First-principles data

When triclinic TeSe$_{3}$O$_{12}$ [P-1] is calculated with PBE+D3(BJ) (remark: doubtful: it includes the strain energy of another functional's geometry), the E$_{mix}$ (ref. TeO$_{3}$ and SeO$_{3}$, both Pnma) is 9.764 meV atom⁻¹.